DFT results

clean W(110) compared with amorphous SiO2 with an OH density of 4.1 nm⁻², initial uptake of tetrakis(ethylmethylamido)hafnium after the inhibitor acetylacetone (enol) (100 Pa; a layer with a one-molecule gap in each cell wherever it stays), precursor supplied at 10 Pa; transition-state theory on rev-vdW-DF2//r2SCAN+rVV10 (no better than guessing on published processes) (remark: this method missed its lab check on sticking probabilities; first steps on ideal surfaces, not a film's selectivity; one patch of a glass that a learned potential made; the slab has a lower form; this approach missed its lab check on selectivity; uptake on SiO2 may be too high; uptake on W(110) is rough); log10 of the ratio of the uptake rate on W(110) to that on SiO2 at 150 °C -7.0; log10 of the ratio of the uptake rate on W(110) to that on SiO2 at 250 °C -7.8; log10 of the ratio of the uptake rate on W(110) to that on SiO2 at 350 °C -8.3